When Si0.8Ge0.2 (alloy, amorphous) is measured, the optical gap is 1.62 eV (film, hydrogenated (a-Si1-xGex:H), glow discharge). According to GFN1-xTB (tight binding), GeSi4 in R-3m (-0.75% uniaxial strain along [1-100]) has a calculated bandgap of 0.43 eV.

At the HSE level, Pb3ZrTi2O9 in Cmmm shows a calculated bandgap of 3.28 eV.

According to HSE03, a sheet of WSSe has a calculated bandgap of 2.02 eV.

According to HSE06+D3(BJ)-ATM, Hf2Si2PBr in P4mm has a calculated bandgap of 0.00 eV.

According to GGA-PBE, WMo3S5Se3 in Cm (+2.4% biaxial strain in the (100) plane) has a calculated bandgap of 0.66 eV.

As measured, unstrained Be (P63/mmc) has a band gap of 0 eV (a metal, no gap). At the r²SCAN level, Be in P63/mmc (+1.6% biaxial strain in the (0001) plane) shows a calculated bandgap of 0.00 eV.

At the HSE06@PBE level, Pb2ZrSnO6 in Fm-3m (at 5 GPa) shows a calculated bandgap of 3.67 eV.

According to PW91, a sheet of SnGeSSe (+1% biaxial strain in its plane) has a calculated bandgap of 1.01 eV.